Relaxed structures from a DFT study of these cases:
- tetrakis(dimethylamido)hafnium adsorbed on a full inhibitor layer of aniline (bound by aniline + OH* → C6H6N* + H2O; 4.6 per nm²) on hydroxylated monoclinic HfO2(-111), with 2.3 terminal OH and 2.3 bridging OH per nm²
- the reaction [C6H6N]* + Hf(NMe2)4 → NMe2* + [C6H6N]Hf(NMe2)3 (Hf(NMe2)4 = tetrakis(dimethylamido)hafnium) at a full inhibitor layer of aniline (bound by aniline + OH* → C6H6N* + H2O; 4.6 per nm²) on hydroxylated monoclinic HfO2(-111), with 2.3 terminal OH and 2.3 bridging OH per nm²
- the reaction Hf(NMe2)4 → Hf(NMe2)3* + NMe2* (Hf(NMe2)4 = tetrakis(dimethylamido)hafnium) at a full inhibitor layer of aniline (bound by aniline + OH* → C6H6N* + H2O; 4.6 per nm²) on hydroxylated monoclinic HfO2(-111), with 2.3 terminal OH and 2.3 bridging OH per nm²
- tetrakis(dimethylamido)hafnium adsorbed on a full inhibitor layer of aniline (bound by aniline + OH* → C6H6N* + H2O; 4.6 per nm²), less one molecule per cell, on hydroxylated monoclinic HfO2(-111), with 2.3 terminal OH and 2.3 bridging OH per nm²
- the reaction O-H* + Hf(NMe2)4 → O-Hf(NMe2)3* + HNMe2 (Hf(NMe2)4 = tetrakis(dimethylamido)hafnium) at a full inhibitor layer of aniline (bound by aniline + OH* → C6H6N* + H2O; 4.6 per nm²), less one molecule per cell, on hydroxylated monoclinic HfO2(-111), with 2.3 terminal OH and 2.3 bridging OH per nm²
- the reaction [C6H5N]H* + Hf(NMe2)4 → [C6H5N]Hf(NMe2)3* + HNMe2 (Hf(NMe2)4 = tetrakis(dimethylamido)hafnium) at a full inhibitor layer of aniline (bound by aniline + OH* → C6H6N* + H2O; 4.6 per nm²), less one molecule per cell, on hydroxylated monoclinic HfO2(-111), with 2.3 terminal OH and 2.3 bridging OH per nm²
- the reaction Hf(NMe2)4 → Hf(NMe2)3* + NMe2* (Hf(NMe2)4 = tetrakis(dimethylamido)hafnium) at a full inhibitor layer of aniline (bound by aniline + OH* → C6H6N* + H2O; 4.6 per nm²), less one molecule per cell, on hydroxylated monoclinic HfO2(-111), with 2.3 terminal OH and 2.3 bridging OH per nm²

They can include metastable forms and reference structures, such as a clean host or a free molecule. Learned potentials proposed many of the starting structures, and made any amorphous part.

A slab (C38H61Hf37N9O73), relaxed in r2SCAN+rVV10 with the first 45 atoms held:
218
Lattice="11.8704 0 0 -4.9449 11.0328 0 0 0 32.5" pbc="T T F"
H 5.751 0.775 6.004
H 0.148 4.439 6
H 6.411 8.122 6.001
O 6.536 0.742 6.556
O 0.933 4.409 6.553
O 7.196 8.091 6.554
H 7.313 2.317 6.789
H 1.708 5.995 6.787
H -3.897 9.674 6.787
O 7.827 3.063 7.194
O 2.221 6.74 7.193
O -3.384 10.418 7.194
O 10.59 0.437 7.717
O 4.985 4.115 7.717
O -0.62 7.793 7.717
O 4.18 0.523 7.891
O -1.425 4.201 7.891
O 4.84 7.878 7.891
O 1.743 1.992 8.309
Hf 9.5 2.307 8.263
O 8.008 5.67 8.308
Hf 3.895 5.984 8.263
O 2.403 9.348 8.307
Hf -1.71 9.662 8.263
Hf 6.26 0.164 8.485
O 8.253 0.694 8.528
Hf 3.756 2.563 8.468
Hf 0.655 3.841 8.484
O 2.648 4.372 8.528
Hf -1.849 6.241 8.467
Hf 6.92 7.519 8.484
O -2.957 8.05 8.527
Hf 4.416 9.918 8.467
Hf 0.508 0.409 8.787
Hf 6.774 4.087 8.787
Hf 1.168 7.764 8.787
O 5.817 2.115 9.188
O 0.213 5.793 9.187
O 6.478 9.47 9.187
O -0.555 2.245 9.378
O 5.71 5.923 9.378
O 0.105 9.6 9.378
O 8.502 3.201 9.729
O 2.897 6.879 9.728
O -2.708 10.556 9.728
O 3.708 2.786 10.432
O -1.899 6.469 10.435
O 4.365 10.143 10.438
O 6.623 0.151 10.79
O 1.014 3.834 10.781
O 7.28 7.506 10.789
O 0.2 0.299 10.943
O 6.471 3.98 10.943
O 0.864 7.66 10.943
Hf 5.497 1.977 11.293
Hf -0.114 5.657 11.293
Hf 6.147 9.336 11.301
Hf -0.268 2.286 11.539
Hf 6.004 5.965 11.548
O 4.223 0.411 11.577
O -1.389 4.091 11.566
O 4.879 7.766 11.585
Hf 0.398 9.643 11.556
O 9.637 1.675 11.713
Hf 8.513 3.493 11.747
O 4.034 5.362 11.711
Hf 2.904 7.176 11.75
O -1.571 9.032 11.716
Hf -2.695 10.849 11.742
Hf 8.364 0.114 12.012
Hf 2.757 3.805 11.985
Hf -2.848 7.469 12.002
O 1.775 1.803 12.324
O 8.041 5.473 12.347
O 2.431 9.157 12.35
O 7.237 1.952 12.508
O 1.628 5.634 12.498
O -3.969 9.302 12.497
O 4.534 2.957 12.853
O -1.075 6.627 12.869
O 5.175 10.288 12.88
O -0.242 2.65 13.557
O 6.047 6.322 13.578
O 0.434 9.99 13.59
O 8.833 3.54 13.908
O 3.206 7.218 13.908
O -2.364 10.901 13.888
O 8.032 -0.001 14.133
O 2.427 3.681 14.086
O -3.188 7.346 14.123
Hf 1.495 1.7 14.448
Hf 7.756 5.364 14.494
Hf 2.148 9.04 14.499
O 0.239 0.134 14.755
Hf 7.622 1.978 14.811
Hf 4.494 3.216 14.811
Hf 2.019 5.638 14.815
Hf -1.103 6.88 14.834
Hf -3.565 9.344 14.772
O 5.65 1.4 14.856
O 6.504 3.81 14.902
O 0.046 5.076 14.876
O 0.905 7.479 14.927
O 6.325 8.763 14.897
Hf 5.17 10.574 14.855
Hf -1.247 3.483 15.048
Hf 5.012 7.184 15.03
Hf -0.594 10.858 15.053
O 4.095 5.236 15.336
O -1.509 8.899 15.333
O 9.703 1.572 15.368
O 3.249 1.672 15.535
O -2.345 5.32 15.555
O 3.929 9.004 15.561
O 0.409 2.613 16.102
N 6.649 6.394 16.303
N 1.076 10.068 16.288
H 7.229 7.218 16.492
H 1.681 10.88 16.455
H 0.925 3.224 16.649
H 11.617 0.526 16.944
N 7.549 1.804 16.931
N 1.95 5.372 16.928
N -3.614 9.41 16.895
H 5.276 3.199 17.026
H -0.14 7.008 17.082
H 8.434 1.457 17.279
H 2.815 5.008 17.316
H -2.866 8.879 17.33
C 6.407 5.788 17.582
C 0.91 9.445 17.568
H 8.324 4.843 17.72
H 2.912 8.687 17.666
C 6.399 10.785 17.65
C 5.372 2.448 17.808
C -0.195 6.16 17.764
H 4.434 6.644 17.787
C 7.23 9.655 17.794
H -1.1 10.178 17.836
C 6.6 1.787 17.937
C 0.932 5.328 17.865
C 7.387 5.038 18.228
C 1.963 8.768 18.184
C 5.204 6.03 18.252
C -0.289 9.595 18.267
H 9.777 0.934 18.487
C 10.325 0.001 18.565
H 3.446 2.86 18.619
H -2.089 6.743 18.567
C -1.244 6.07 18.666
C 4.385 2.345 18.774
C 6.986 8.804 18.885
C 0.969 4.439 18.958
H 7.617 7.932 19.029
C 6.819 1.095 19.143
H 1.838 3.803 19.091
H 7.759 0.573 19.281
C 7.175 4.563 19.519
C 4.99 5.55 19.537
C 1.812 8.252 19.465
C -0.437 9.079 19.546
C 5.12 10.16 19.61
C -1.207 5.158 19.713
C 5.942 9.046 19.764
C 4.607 1.63 19.943
C -0.08 4.355 19.859
H 2.645 7.733 19.927
H 7.942 3.966 19.998
H 4.046 5.75 20.034
H 0.449 1.023 20.146
C 5.851 1.033 20.13
H -1.372 9.231 20.076
C 5.984 4.822 20.182
C 0.613 8.399 20.151
H 4.32 10.35 20.313
H -2.022 5.099 20.421
H 5.764 8.359 20.585
H 3.837 1.555 20.7
H -0.014 3.652 20.681
H 1.763 0.072 20.859
H 6.058 0.479 21.039
C 1.014 0.838 21.072
H -2.538 7.475 21.054
H 0.498 7.985 21.146
H 5.818 4.434 21.179
H 1.542 1.773 21.324
H 7.648 7.237 21.534
H 10.344 1.586 21.602
C -3.216 7.423 21.919
H 3.636 8.499 22.003
N 0.153 0.413 22.15
H -1.113 9.057 22.441
C 11.007 1.394 22.461
H -2.916 6.538 22.505
H 3.973 10.128 22.608
N -3.173 8.631 22.711
H -0.424 2.359 22.762
H 5.151 6.614 22.789
C 4.013 9.068 22.868
N 5.357 8.682 23.224
C -1.848 8.887 23.241
H 10.381 1.057 23.297
Hf 7.091 9.753 23.267
C 5.438 7.288 23.612
H 3.31 8.899 23.697
H 6.461 7.023 23.905
H -1.482 8.046 23.851
H -1.852 9.776 23.879
H 4.782 7.062 24.467
H 1.694 0.956 24.606
N -4.493 10.396 25.181
C 1.293 0.494 25.512
H 2.145 0.199 26.145
H 0.737 1.268 26.062
H 6.156 8.956 26.099
C 6.799 9.798 26.365
H 6.185 10.52 26.926
H 7.572 9.428 27.056

A slab (C38H61Hf37N9O73), relaxed in r2SCAN+rVV10 with the first 45 atoms held:
218
Lattice="11.8704 0 0 -4.9449 11.0328 0 0 0 32.5" pbc="T T F"
H 5.751 0.775 6.004
H 0.148 4.439 6
H 6.411 8.122 6.001
O 6.536 0.742 6.556
O 0.933 4.409 6.553
O 7.196 8.091 6.554
H 7.313 2.317 6.789
H 1.708 5.995 6.787
H -3.897 9.674 6.787
O 7.827 3.063 7.194
O 2.221 6.74 7.193
O -3.384 10.418 7.194
O 10.59 0.437 7.717
O 4.985 4.115 7.717
O -0.62 7.793 7.717
O 4.18 0.523 7.891
O -1.425 4.201 7.891
O 4.84 7.878 7.891
O 1.743 1.992 8.309
Hf 9.5 2.307 8.263
O 8.008 5.67 8.308
Hf 3.895 5.984 8.263
O 2.403 9.348 8.307
Hf -1.71 9.662 8.263
Hf 6.26 0.164 8.485
O 8.253 0.694 8.528
Hf 3.756 2.563 8.468
Hf 0.655 3.841 8.484
O 2.648 4.372 8.528
Hf -1.849 6.241 8.467
Hf 6.92 7.519 8.484
O -2.957 8.05 8.527
Hf 4.416 9.918 8.467
Hf 0.508 0.409 8.787
Hf 6.774 4.087 8.787
Hf 1.168 7.764 8.787
O 5.817 2.115 9.188
O 0.213 5.793 9.187
O 6.478 9.47 9.187
O -0.555 2.245 9.378
O 5.71 5.923 9.378
O 0.105 9.6 9.378
O 8.502 3.201 9.729
O 2.897 6.879 9.728
O -2.708 10.556 9.728
O 3.708 2.786 10.431
O -1.899 6.47 10.436
O 4.365 10.143 10.437
O 6.623 0.151 10.79
O 1.014 3.834 10.782
O 7.281 7.507 10.789
O 0.201 0.298 10.944
O 6.471 3.98 10.944
O 0.864 7.66 10.944
Hf 5.497 1.978 11.293
Hf -0.114 5.659 11.296
Hf 6.15 9.336 11.299
Hf -0.267 2.286 11.539
Hf 6.005 5.966 11.547
O 4.223 0.411 11.576
O -1.388 4.091 11.567
O 4.881 7.767 11.582
Hf 0.398 9.644 11.556
O 9.636 1.675 11.71
Hf 8.514 3.493 11.747
O 4.034 5.362 11.71
Hf 2.906 7.177 11.749
O -1.57 9.033 11.716
Hf -2.694 10.848 11.743
Hf 8.364 0.114 12.009
Hf 2.758 3.804 11.984
Hf -2.846 7.468 12.006
O 1.777 1.803 12.326
O 8.042 5.475 12.346
O 2.432 9.158 12.35
O 7.237 1.952 12.508
O 1.631 5.633 12.499
O -3.969 9.301 12.501
O 4.534 2.958 12.853
O -1.076 6.627 12.872
O 5.178 10.289 12.879
O -0.243 2.642 13.555
O 6.046 6.324 13.576
O 0.436 9.997 13.59
O 8.833 3.535 13.904
O 3.211 7.218 13.905
O -2.367 10.901 13.891
O 8.035 0.002 14.13
O 2.427 3.68 14.088
O -3.184 7.347 14.13
Hf 1.495 1.7 14.45
Hf 7.758 5.362 14.491
Hf 2.151 9.043 14.496
O 0.239 0.135 14.774
Hf 7.621 1.979 14.808
Hf 4.494 3.216 14.813
Hf 2.019 5.638 14.806
Hf -1.104 6.877 14.844
Hf -3.564 9.346 14.778
O 5.649 1.406 14.857
O 6.503 3.812 14.899
O 0.044 5.075 14.86
O 0.909 7.481 14.909
O 6.327 8.766 14.903
Hf 5.17 10.574 14.851
Hf -1.246 3.481 15.046
Hf 5.013 7.184 15.029
Hf -0.594 10.86 15.056
O 4.088 5.238 15.347
O -1.502 8.903 15.339
O 9.704 1.57 15.373
O 3.251 1.671 15.538
O -2.344 5.309 15.553
O 3.931 9.003 15.56
O 0.418 2.626 16.101
N 6.667 6.392 16.282
N 1.089 10.085 16.286
H 1.694 10.903 16.43
H 7.251 7.215 16.466
H 0.945 3.276 16.593
N 7.544 1.804 16.929
N 1.897 5.362 16.921
N -3.603 9.405 16.904
H 11.589 0.489 16.992
H 5.287 3.237 17.032
H -0.036 7.174 16.995
H 8.431 1.459 17.276
H -2.837 8.888 17.322
H 2.733 4.977 17.351
C 6.421 5.803 17.567
C 0.935 9.504 17.587
H 8.335 4.857 17.726
C -0.2 6.336 17.672
H 4.45 6.673 17.749
H 2.936 8.746 17.692
C 6.395 10.738 17.698
C 5.392 2.507 17.833
C 0.842 5.403 17.819
C 7.25 9.622 17.819
H -1.077 10.241 17.845
C 6.61 1.822 17.949
C 7.396 5.062 18.227
C 5.218 6.064 18.227
C 1.992 8.843 18.215
C -0.26 9.674 18.289
H -2.049 7.109 18.412
H 9.738 0.829 18.542
C -1.275 6.362 18.545
C 5.369 10.945 18.612
H 3.518 3.031 18.709
C 4.44 2.476 18.84
C 0.751 4.514 18.908
C 7.035 8.758 18.907
H 7.684 7.897 19.04
H 1.54 3.782 19.057
C 6.844 1.156 19.168
H 7.769 0.605 19.292
C 7.18 4.616 19.528
C 5.003 5.621 19.522
C 1.849 8.364 19.512
C -1.349 5.477 19.61
C -0.403 9.185 19.578
C 5.131 10.05 19.646
C -0.32 4.558 19.789
C 5.988 8.964 19.794
H 2.101 0.992 19.896
C 4.685 1.802 20.029
H 7.942 4.023 20.02
H 4.065 5.849 20.015
H 2.688 7.865 19.988
H -1.341 9.332 20.102
C 5.91 1.161 20.189
C 5.992 4.902 20.185
C 0.652 8.527 20.198
H 0.596 1.816 20.336
H -2.18 5.522 20.301
H 4.319 10.209 20.346
H 0.676 0.054 20.375
C 1.245 0.968 20.587
H -0.355 3.874 20.633
H 5.843 8.262 20.608
H 3.952 1.804 20.827
H 6.131 0.634 21.111
H 5.823 4.54 21.193
H 0.54 8.14 21.204
H 9.498 1.66 21.27
H 2.965 3.965 21.253
H 2.179 5.553 21.292
H -1.55 10.852 21.811
C 2.634 4.767 21.917
N 1.661 1.022 21.981
H 9.343 3.982 22.014
H 10.606 0.555 22.097
H -3.044 9.961 22.141
C 9.952 1.419 22.247
H 3.531 5.2 22.391
C -2.503 10.897 22.358
N 10.69 2.543 22.779
H 9.132 1.113 22.916
N 1.704 4.268 22.897
C 9.839 3.697 22.956
Hf 0.828 2.45 23.158
H -1.458 4.562 23.298
H 0.739 6.118 23.295
H -2.281 10.921 23.427
H 9.041 3.508 23.692
C 1.276 5.307 23.812
H 2.131 5.758 24.34
H 0.605 4.902 24.579
N 1.117 1.9 25.096
H 11.19 0.836 25.291
H 2.945 2.921 25.257
C 0.194 1.115 25.886
C 2.274 2.308 25.865
H 2.847 1.441 26.228
H 0.662 0.189 26.255
H 1.988 2.9 26.75
H -0.165 1.67 26.767

A slab (C30H37Hf36N5O73), relaxed in r2SCAN+rVV10 with the first 45 atoms held:
181
Lattice="11.8704 0 0 -4.9449 11.0328 0 0 0 30" pbc="T T F"
H 5.751 0.775 6.004
H 0.148 4.439 6
H 6.411 8.122 6.001
O 6.536 0.742 6.556
O 0.933 4.409 6.553
O 7.196 8.091 6.554
H 7.313 2.317 6.789
H 1.708 5.995 6.787
H -3.897 9.674 6.787
O 7.827 3.063 7.194
O 2.221 6.74 7.193
O -3.384 10.418 7.194
O 10.59 0.437 7.717
O 4.985 4.115 7.717
O -0.62 7.793 7.717
O 4.18 0.523 7.891
O -1.425 4.201 7.891
O 4.84 7.878 7.891
O 1.743 1.992 8.309
Hf 9.5 2.307 8.263
O 8.008 5.67 8.308
Hf 3.895 5.984 8.263
O 2.403 9.348 8.307
Hf -1.71 9.662 8.263
Hf 6.26 0.164 8.485
O 8.253 0.694 8.528
Hf 3.756 2.563 8.468
Hf 0.655 3.841 8.484
O 2.648 4.372 8.528
Hf -1.849 6.241 8.467
Hf 6.92 7.519 8.484
O -2.957 8.05 8.527
Hf 4.416 9.918 8.467
Hf 0.508 0.409 8.787
Hf 6.774 4.087 8.787
Hf 1.168 7.764 8.787
O 5.817 2.115 9.188
O 0.213 5.793 9.187
O 6.478 9.47 9.187
O -0.555 2.245 9.378
O 5.71 5.923 9.378
O 0.105 9.6 9.378
O 8.502 3.201 9.729
O 2.897 6.879 9.728
O -2.708 10.556 9.728
O 3.708 2.783 10.431
O -1.9 6.469 10.435
O 4.363 10.144 10.437
O 6.624 0.152 10.79
O 1.011 3.831 10.779
O 7.28 7.504 10.79
O 0.201 0.3 10.943
O 6.472 3.979 10.943
O 0.864 7.661 10.942
Hf 5.501 1.976 11.29
Hf -0.115 5.656 11.291
Hf 6.146 9.337 11.299
Hf -0.268 2.285 11.542
Hf 6.005 5.963 11.546
O 4.223 0.413 11.58
O -1.389 4.09 11.573
O 4.88 7.766 11.586
Hf 0.398 9.644 11.554
O 9.637 1.674 11.715
O 4.033 5.362 11.708
Hf 2.904 7.178 11.748
O -1.57 9.033 11.718
Hf -2.695 10.85 11.743
Hf 8.512 3.489 11.752
Hf 8.361 0.116 12.017
Hf 2.755 3.806 11.98
Hf -2.849 7.469 12.002
O 1.773 1.803 12.328
O 8.046 5.469 12.349
O 2.43 9.159 12.35
O 7.235 1.951 12.514
O 1.626 5.633 12.492
O -3.968 9.304 12.495
O 4.541 2.965 12.847
O -1.072 6.628 12.867
O 5.176 10.289 12.876
O -0.245 2.645 13.563
O 6.052 6.315 13.572
O 0.436 9.994 13.59
O 8.828 3.529 13.922
O 3.199 7.217 13.901
O -2.366 10.905 13.894
O 8.034 0.002 14.139
O 2.425 3.681 14.078
O -3.185 7.346 14.121
Hf 1.493 1.702 14.456
Hf 7.757 5.361 14.498
Hf 2.145 9.037 14.499
O 0.237 0.134 14.771
Hf 7.619 1.972 14.849
Hf 4.501 3.233 14.795
Hf 2.017 5.637 14.806
Hf -1.103 6.881 14.829
Hf -3.567 9.344 14.773
O 5.654 1.4 14.867
O 6.505 3.806 14.93
O 0.045 5.075 14.878
O 0.902 7.476 14.934
O 6.33 8.76 14.886
Hf 5.166 10.566 14.852
Hf 5.013 7.183 15.019
Hf -1.245 3.48 15.055
Hf -0.592 10.852 15.054
O 4.102 5.239 15.306
O -1.5 8.902 15.327
O 9.704 1.568 15.391
O 3.257 1.685 15.536
O 3.928 8.994 15.546
O -2.343 5.322 15.559
O 0.407 2.607 16.109
N 6.65 6.394 16.285
N 1.078 10.061 16.296
H 7.244 7.206 16.482
H 1.686 10.871 16.468
H 0.921 3.209 16.666
H 11.284 0.172 16.902
N 1.991 5.358 16.911
N -3.582 9.373 16.897
N 7.57 1.801 16.984
H 4.923 2.272 16.996
H -0.159 6.916 17.123
H 8.522 1.654 17.303
H 2.868 4.988 17.264
H -2.767 8.927 17.304
C 6.398 5.78 17.558
H 2.909 8.628 17.635
C 0.925 9.433 17.579
C 6.215 10.408 17.633
H 8.356 4.935 17.75
H 4.388 6.554 17.709
C -0.148 6.08 17.822
C 7.28 9.507 17.831
C 1.012 5.29 17.884
H -1.067 10.194 17.885
C 5.338 2.013 17.956
C 6.71 1.755 18.071
C 7.397 5.083 18.233
C 5.168 5.968 18.192
C 1.974 8.731 18.172
H 9.253 0.065 18.304
C -0.258 9.599 18.303
C 5.137 10.433 18.509
H -2.023 6.602 18.701
C -1.152 5.961 18.769
H 3.409 2.063 18.866
C 4.468 1.886 19.028
C 1.134 4.416 18.983
C 7.258 8.731 19.005
H 2.039 3.823 19.075
H 8.078 8.046 19.196
C 7.167 1.405 19.359
H 8.227 1.242 19.517
C 7.175 4.611 19.521
C 4.938 5.472 19.467
C 1.838 8.21 19.453
C -0.391 9.082 19.584
C 5.104 9.623 19.634
C -1.034 5.063 19.824
C 0.13 4.305 19.93
H 3.973 5.629 19.938
H 2.668 7.671 19.895
C 6.195 8.795 19.89
H 7.964 4.075 20.033
C 5.948 4.799 20.143
H -1.312 9.244 20.132
C 0.66 8.383 20.166
C 4.935 1.507 20.278
H 4.252 9.648 20.302
C 6.299 1.276 20.429
H -1.815 4.986 20.568
H 0.256 3.618 20.759
H 6.205 8.165 20.772
H 4.256 1.39 21.113
H 5.775 4.41 21.138
H 0.556 7.971 21.163
H 6.697 0.99 21.397

A slab (C38H61Hf37N9O73), relaxed in r2SCAN+rVV10 with the first 45 atoms held:
218
Lattice="11.8704 0 0 -4.9449 11.0328 0 0 0 32.5" pbc="T T F"
H 5.751 0.775 6.004
H 0.148 4.439 6
H 6.411 8.122 6.001
O 6.536 0.742 6.556
O 0.933 4.409 6.553
O 7.196 8.091 6.554
H 7.313 2.317 6.789
H 1.708 5.995 6.787
H -3.897 9.674 6.787
O 7.827 3.063 7.194
O 2.221 6.74 7.193
O -3.384 10.418 7.194
O 10.59 0.437 7.717
O 4.985 4.115 7.717
O -0.62 7.793 7.717
O 4.18 0.523 7.891
O -1.425 4.201 7.891
O 4.84 7.878 7.891
O 1.743 1.992 8.309
Hf 9.5 2.307 8.263
O 8.008 5.67 8.308
Hf 3.895 5.984 8.263
O 2.403 9.348 8.307
Hf -1.71 9.662 8.263
Hf 6.26 0.164 8.485
O 8.253 0.694 8.528
Hf 3.756 2.563 8.468
Hf 0.655 3.841 8.484
O 2.648 4.372 8.528
Hf -1.849 6.241 8.467
Hf 6.92 7.519 8.484
O -2.957 8.05 8.527
Hf 4.416 9.918 8.467
Hf 0.508 0.409 8.787
Hf 6.774 4.087 8.787
Hf 1.168 7.764 8.787
O 5.817 2.115 9.188
O 0.213 5.793 9.187
O 6.478 9.47 9.187
O -0.555 2.245 9.378
O 5.71 5.923 9.378
O 0.105 9.6 9.378
O 8.502 3.201 9.729
O 2.897 6.879 9.728
O -2.708 10.556 9.728
O 3.707 2.783 10.435
O -1.901 6.472 10.433
O 4.358 10.124 10.433
O 6.616 0.152 10.787
O 1.016 3.834 10.778
O 7.276 7.503 10.787
O 0.201 0.297 10.941
O 6.472 3.979 10.943
O 0.862 7.655 10.94
Hf 5.492 1.98 11.292
Hf -0.113 5.655 11.29
Hf 6.155 9.328 11.288
Hf -0.259 2.284 11.538
Hf 0.39 9.637 11.545
O 4.22 0.415 11.597
O -1.385 4.092 11.562
Hf 6.003 5.954 11.551
O 4.886 7.762 11.619
O 9.633 1.676 11.703
O 4.029 5.353 11.707
Hf 2.904 7.162 11.748
O -1.577 9.039 11.721
Hf 8.522 3.498 11.752
Hf -2.706 10.87 11.764
Hf 8.356 0.12 11.99
Hf 2.745 3.788 12
Hf -2.851 7.473 11.997
O 1.766 1.813 12.344
O 8.047 5.476 12.35
O 2.433 9.143 12.345
O 7.236 1.956 12.508
O 1.624 5.628 12.508
O -3.977 9.304 12.508
O 5.196 10.324 12.84
O 4.542 2.965 12.859
O -1.076 6.638 12.855
O -0.251 2.645 13.545
O 6.037 6.248 13.589
O 0.433 9.982 13.575
O 8.828 3.542 13.92
O 3.192 7.192 13.92
O -2.414 10.893 13.918
O 2.435 3.693 14.106
O -3.186 7.339 14.122
O 3.069 11.021 14.097
Hf 7.78 5.333 14.513
Hf 2.142 9.036 14.488
Hf 1.418 1.759 14.578
Hf 7.641 1.978 14.788
Hf 4.5 3.212 14.813
Hf 2.005 5.636 14.837
Hf -1.122 6.887 14.812
O 6.31 8.725 14.82
Hf -3.59 9.326 14.798
Hf 5.162 10.567 14.786
O 0.23 0.088 14.943
O 5.656 1.409 14.865
O 0.039 5.119 14.86
O 0.899 7.489 14.941
O 6.514 3.793 14.966
Hf 5.012 7.15 15.009
Hf -0.614 10.865 15.005
Hf -1.17 3.458 15.101
O 9.704 1.521 15.307
O 4.084 5.221 15.386
O -1.508 8.924 15.356
O 3.926 9.005 15.538
O 3.27 1.675 15.57
O -2.332 5.334 15.595
O 0.394 2.669 16.048
N 6.675 6.396 16.29
N 1.08 10.113 16.256
H 1.655 10.962 16.331
H 7.325 7.184 16.401
N 7.701 1.77 16.932
H -0.163 7.016 16.888
H 5.607 9.396 16.918
N 1.982 5.53 17.018
N -3.604 9.104 16.957
H 8.598 1.358 17.165
H 5.482 3.235 17.236
H -2.65 8.953 17.267
H 2.846 5.12 17.359
H -0.19 0.75 17.584
C 6.402 5.998 17.634
H 4.377 6.752 17.577
C 0.916 9.724 17.62
H 2.054 0.781 17.699
H 2.698 8.553 17.711
C -0.067 6.508 17.837
H 0.888 2.769 17.937
C 6.04 9.371 17.903
H -0.897 10.854 17.86
C 1.116 5.765 18.038
C 7.422 9.17 18.043
C 6.954 1.91 18.078
C 5.767 2.661 18.112
H 8.35 5.209 18.052
C 5.157 6.306 18.192
C 1.874 8.962 18.284
H 10.634 1.899 18.405
C -0.159 10.227 18.357
C -0.34 1.294 18.514
C 7.382 5.466 18.474
H -1.821 7.41 18.623
C 2.037 1.273 18.674
H 2.956 1.844 18.79
N 0.849 2.148 18.761
H 4.143 9.643 18.826
C -0.927 6.847 18.858
C 5.197 9.47 18.995
H -1.083 3.756 19.163
H 11.415 0.599 19.344
H 8.292 0.74 19.294
C 7.381 1.332 19.292
C 5.055 2.812 19.288
H 4.182 3.456 19.278
H 1.967 0.508 19.447
C 1.379 5.401 19.392
C -3.972 9.031 19.364
C 4.911 6.166 19.547
H -2.911 8.872 19.527
H 2.352 4.968 19.617
H 9.206 3.111 19.676
C 1.8 8.78 19.659
C -0.248 10.025 19.726
C 7.127 5.322 19.834
H 9.677 4.816 19.945
H 3.957 6.482 19.949
C 10.025 3.783 19.959
C -0.622 6.536 20.177
H 2.577 8.219 20.166
C 5.682 9.323 20.285
H -1.072 10.455 20.284
C 5.908 5.685 20.381
C 0.56 5.856 20.434
C 0.747 9.315 20.386
C 6.658 1.486 20.461
C 5.477 2.223 20.474
H 7.882 4.919 20.49
C 7.043 9.085 20.451
Hf 0.624 2.991 20.861
H -1.263 6.86 20.987
H 3.663 4.368 21.126
H 5.014 9.37 21.137
N -1.268 3.448 21.249
H 7.012 1.011 21.37
H 4.917 2.354 21.391
H 5.741 5.591 21.447
H 7.45 8.93 21.444
H 0.877 5.705 21.458
H 0.695 9.173 21.459
H 2.706 1.096 21.779
N 0.598 1.208 21.843
H 10.408 0.923 22.128
C 3.199 4.492 22.102
H -3.051 10.595 22.124
H 8.764 3.086 22.203
N 1.971 3.749 22.208
C 1.856 0.646 22.299
C 9.695 3.653 22.347
H 3.055 5.577 22.265
H 9.42 4.713 22.447
C 11.358 0.641 22.581
H 6.465 10.58 22.603
H 3.932 4.155 22.85
H 10.15 3.33 23.284
H 2.007 0.813 23.378
H 11.358 0.978 23.632
C 1.486 3.758 23.576
H 0.59 3.138 23.678
H 1.227 4.774 23.916
H 2.24 3.364 24.274
